Simulation summary

With r2SCAN+rVV10, we obtain for BuSH adsorbed on bare Co(0001) (coverage 1.19 per nm², intact) (remark: at best metastable, as a reacted form is lower in r2SCAN+rVV10) a deformation energy of the surface of 0.11 eV, an adsorbate deformation energy of 0.05 eV, an adsorbate-surface interaction energy relative to the deformed fragments of -1.77 eV and a nonlocal correlation contribution to the adsorption energy (dispersion) of -0.53 eV.
With r2SCAN molecular dynamics, we obtain for one impact of a neutral 35 eV Ar atom on fluorine-terminated silicon (100) in the 2×1 reconstruction (one F at each end of every dimer) (incident along the normal, aimed at a point 0.1 Å from the highest Si atom, on a line that passes 0.59 Å from F 1.5 Å above the top and 0.10 Å from Si at the top, slab at 0 K, depths below the host's highest atom, negative above it) (remark: one trajectory, not a mean) a net potential-energy increase ΔEp after 1 fs of -0.01 eV, a net potential-energy increase ΔEp after 6 fs of 0.13 eV, a net potential-energy increase ΔEp after 11 fs of 1.83 eV, a net potential-energy increase ΔEp after 16.4 fs of 9.75 eV, a net potential-energy increase ΔEp after 19 fs of 11.51 eV and a net potential-energy increase ΔEp after 23.9 fs of 5.22 eV.
Calculations on the Ti adatom defect in free-standing monolayer SnO with HSE06 (remark: the same atoms are lower as another defect; such values missed their lab check) yield a charge-state transition level (2+/+) referenced to the VBM of 0.96 eV, a charge-state transition level (2+/+) under the CBM of 3.03 eV, a (+2/+1) transition level referenced to vacuum of -5.14 eV, a charge-state transition level (+/0) referenced to the VBM of 2.22 eV, a charge-state transition level (+/0) under the CBM of 1.77 eV and a (+1/0) transition level referenced to vacuum of -3.88 eV.
Calculations on the reaction O-SiH2(NEt2)* + H2O → O-SiH2(OH)* + HNEt2 (co-reactant's ligand exchange; following O-H* + SiH2(NEt2)2 → O-SiH2(NEt2)* + HNEt2; the grafted Si is bonded to one O of the surface) on amorphous SiO2 with 4.1 OH per nm² (1.45 nm² cell) with r2SCAN+rVV10 (remark: one patch of a glass that a learned potential made) yield a zero-point energy correction to the adsorption energy before reaction of 0.11 eV and a zero-point energy correction to the reaction energy from the separated reactants to the separated products of 0.09 eV.
With rev-vdW-DF2, we obtain for COS adsorbed on bare TiSi2(001), Strukturbericht type C54 (not dissociated, surface concentration 0.64E14 cm-2) (remark: not checked against measurements; partly dissociated, with a bond stretched by over 18%; the thin slab distorts; the surface is metastable, as it has a lower form) a binding energy to the surface (negative if bound) of -2.43 eV.
With PBEsol on HSE06 geometries, we obtain for the V(O)–V(Al) center in θ-Al2O3 (space group C2/m, #12) (charge 0, spin 1/2, on the Al site with 4 O at a mean 1.77 Å and the O site with 3 Al at a mean 1.83 Å, about Cs symmetry, nucleus: Al with 4 O at 1.73 to 1.80 Å, 3.37 Å from the atom with the most spin, mean of 2 alike) a ²⁷Al quadrupolar coupling constant of 7.61 MHz and a site spin magnetisation (Voronoi-cell integration) of 0.000 electrons.
Calculations on polar orthorhombic (Pca21) HfO2 with Pb on 6.25% of the cation sites and compensating vacancies on 3.12% of the O sites (stress-free, one quasi-random Hf30Pb2O62 cell) with r2SCAN+rVV10 (remark: not checked against measurements) yield a lattice parameter a of 5.262 Å, a lattice constant b of 5.008 Å and a cell parameter c of 5.079 Å.
With scalar-relativistic LDA, we obtain for the isolated neutral Ge–Ru diatomic system (lowest state found, referenced to the free atoms) (remark: not checked against measurements) an interaction energy ΔE_int at 0.3 Å of 8814.2 eV, an interaction energy ΔE_int at 0.35 Å of 5895.4 eV, an interaction energy ΔE_int at 0.4 Å of 4090.0 eV, an interaction energy ΔE_int at 0.45 Å of 2952.9 eV, an interaction energy ΔE_int at 0.5 Å of 2136.8 eV and an interaction energy ΔE_int at 0.6 Å of 1117.7 eV.
With DD-RSH-CAM, we obtain for B on Be's site in wurtzite BeO (space group P63mc) (remark: the host's gap may be too wide; this method missed its lab check) a charge-state transition level (+/-) referenced to the VBM of 8.92 eV and a charge-state transition level (+/-) under the CBM of 2.75 eV.
With RPBE//rev-vdW-DF2, we obtain for adsorbed Al(CH3)3I on Al/Sc-terminated Al3Sc(111) (remark: the same calculation in rev-vdW-DF2 missed its lab check; an adsorbate has partly split) a ΔE_form (ref. Al(s), CH4(g), HI(g), H2(g)) of 0.65 eV.
With RPBE on rescaled rev-vdW-DF2 geometries, we obtain for Al in place of one Ti atom 4.2 Å below the Al-terminated γ-TiAl(110) surface (planes indexed using the cell with four atoms) (remark: the same calculation in rev-vdW-DF2 missed its lab check on pure metals) an E_sub (Al replacing Ti, solid Al and Ti as references) of 0.09 eV.
With HSE06 on r2SCAN geometries, we obtain for an In atom (with a share of the trapped electrons; neighbours O at 2.11, 2.14, 2.16 and 2.19 Å; nearest metal In at 2.85 Å; 4.11 Å from the defect) at interstitial H (charge -1; as a hydroxyl; nearest metals Ga at 2.2 Å, In at 2.6 Å, In at 2.6 Å, Zn at 2.9 Å and In at 3.4 Å) in amorphous InGaZnO4 (cooled at 270 K/ps) (remark: such values missed their lab check, which had only other elements; a learned potential made the glass; it may ionize in a larger cell; metals trap two of the electrons, and in HSE06 such forms are almost never as stable as charge +1) a ¹¹⁵In quadrupole coupling C_Q (eQV_zz/h) of 185 MHz and an EFG asymmetry parameter η of 0.27.
With harmonic transition-state theory on rev-vdW-DF2, we obtain for the reaction C6H6* + O* → cyclo[CCHCHCHCHCH]* + OH* on Mo(321) (remark: this method missed its lab check on barriers) a log10 of the forward reaction rate per site in s⁻¹ at unit coverages and 200 °C of -1.0, a log10 of the forward reaction rate per site in s⁻¹ at unit coverages and 300 °C of 1.5, a log10 of the forward reaction rate per site in s⁻¹ at unit coverages and 400 °C of 3.3 and a log10 of the backward rate constant in site⁻¹ s⁻¹ at 300 °C and unit coverages of 6.0.
Calculations on the polar Pca2₁ phase of HfO2 with 12.5 cat.% Gd and 12.5 cat.% Nb (cell and ions relaxed to zero stress, single Hf24Gd4Nb4O64 SQS cell, single-domain state, 1 along the long axis, 3 along P measured from the fluorite phase) with LDA (remark: not checked against measurements) yield a d33 of -3.6 pm/V, a d31 of -2.1 pm/V, a d32 of -1.8 pm/V, a d15 of -2.2 pm/V, a d24 of 9.8 pm/V and a clamped-film piezoelectric coefficient d33,f along c of -5.02 pm/V.
With HSE06 ΔSCF on r2SCAN+rVV10 geometries, we obtain for a Cl atom (bonded to Zr, and to 2 Hf of the surface) of intact adsorbed ZrCl4 on bare m-HfO2(-111) surface (θ = 0.76 nm⁻²) (remark: not checked against measurements; partly dissociated, with a bond stretched by over 18%) a Cl 2p3/2 XPS chemical shift referenced to the Cl atom bonded to Zr in the free ZrCl4 molecule of -2.26 eV.
With B2GP-PLYP-D3(BJ)//ωB97X-D3(BJ), we obtain for gaseous Sn(OEt) (name: ethoxotin) (remark: not checked against measurements) a first vertical ionization energy of 6.61 eV, an adiabatic ionization energy of 6.28 eV, a vertical electron affinity of 0.73 eV, an electron affinity E(optimized neutral) − E(optimized anion) of 0.89 eV and a vertical detachment energy of the anion of 0.98 eV.
Calculations on an O atom (bonded to 1 In, 1 Ga and 2 Zn at 1.84 to 2.11 Å) in amorphous phase of In-Ga-Zn-O with 1:1:4 cation stoichiometry (defect-free quenched configuration #4) with r2SCAN with semicore states (remark: such values missed their lab check; a learned potential made the glass) yield a C_Q(¹⁷O) of -1.60 MHz.
Calculations on P on B's site in cubic BAs (space group F-43m) (neutral, 1e20 defects/cm³) with PBEsol (partly with r2SCAN force constants) + T-matrix and Boltzmann transport (remark: the same calculation in r2SCAN missed its lab check; rough, as its electronic state depends on the k-points; the force constants are rough) yield an average phonon-defect relaxation rate 1/τ at 1.5 THz, force-constant change only of 7.1 ns⁻¹, an average phonon-defect relaxation rate 1/τ at 2 THz, force-constant change only of 77 ns⁻¹, an average phonon-defect relaxation rate 1/τ at 3 THz, force-constant change only of 150 ns⁻¹, an average phonon-defect relaxation rate 1/τ at 4 THz, force-constant change only of 82 ns⁻¹, an average phonon-defect relaxation rate 1/τ at 6 THz, force-constant change only of 63 ns⁻¹ and an average phonon-defect relaxation rate 1/τ at 8 THz, force-constant change only of 49 ns⁻¹.
With ωB97M(2)//PBE0-D3(BJ), we obtain for the gas-phase reaction Zr(OMe)4 → ZrH(OMe)3 + HCHO (remark: not checked against measurements) a reaction enthalpy at 298 K of 250.2 kJ/mol.
Calculations on Cd2Ca (space group Imma, #74) (structure optimized with r2SCAN, axes chosen so that c > b > a) with r2SCAN + SOC yield a resistivity–mean free path product for transport along a, constant-λ approximation of 16.1 ×10⁻¹⁶ Ω m², a ρ₀λ product along b (constant mean free path approximation) of 15.2 ×10⁻¹⁶ Ω m², a resistivity–mean free path product for transport along c, constant-λ approximation of 14.9 ×10⁻¹⁶ Ω m² and a ρλ product (constant mean free path, from the direction-averaged conductivity) of 15.4 ×10⁻¹⁶ Ω m².
With rev-vdW-DF2, we obtain for Ni(CH2CHCH2)2/NiSi2(111) (Si-terminated) (remark: this method missed its lab check on binding energies) an adsorption Gibbs free energy ΔG_ads(T, p) at T = 200 °C and p = 10 Pa, harmonic approximation of -1.48 eV, an adsorption Gibbs free energy ΔG_ads(T, p) at T = 300 °C and p = 10 Pa, harmonic approximation of -1.20 eV and an adsorption Gibbs free energy ΔG_ads(T, p) at T = 400 °C and p = 10 Pa, harmonic approximation of -0.92 eV.
Calculations on an ordered monolayer of the phosphonic acid C4H11O3P (R-PO(OH)2 → RPO3* + H2, R = butyl) on bare Ru(0001) surface (areal density 3.97 nm⁻², 1-molecule supercell) with r2SCAN+rVV10 on rev-vdW-DF2 geometries (remark: this kind of calculation missed its lab check; such changes were mostly too negative) yield a work function shift relative to the uncoated surface of -1.08 eV.
With HSE06, we obtain for the H(i)–Si(N) center in β-Si3N4 (space group P6_3/m, #176) (charge -1, spin 1/2, on the N site with 3 Si at a mean 1.74 Å, about C1 symmetry, nucleus: Si with 1 H at 1.57 Å and 3 Si at 2.14 to 2.22 Å, part of the defect and with the most spin) (remark: this charge is never the stable one; the isotropic part lacks core polarization) a ²⁹Si HFC Axx (principal value of smallest magnitude) of -460 MHz, an intermediate-magnitude principal value of the ²⁹Si hyperfine tensor of -488 MHz and a ²⁹Si principal hyperfine coupling constant of largest magnitude of -512 MHz.
With r2SCAN, we obtain for the O(i)–N(C) center in 4H-SiC (space group P6_3mc, #186) (4H structure, charge state -1, at the carbon site coordinated by 4 silicon atoms at 1.89 Å) (remark: such values missed their lab check) a carbon 1s initial-state chemical shift in binding energy, referenced to the perfect lattice and averaged over the 2 atoms in the lower-valued of 2 distinct sets lying 2.7 Å from the centre of the defect of -1.14 eV, an initial-state ΔEB(C 1s) w.r.t. perfect crystal (avg. of 2 atoms at r = 2.7 Å from defect center, higher-valued of 2 site types at this r) of -0.59 eV, a C 1s binding energy shift relative to defect-free bulk in the initial-state approximation (single atom 3.6 Å from the defect centre) of -0.61 eV, a C 1s binding energy shift relative to defect-free bulk in the initial-state approximation (single atom 3.8 Å from the defect centre) of -0.32 eV and a C 1s binding energy shift relative to defect-free bulk in the initial-state approximation (single atom 4.6 Å from the defect centre) of -0.60 eV.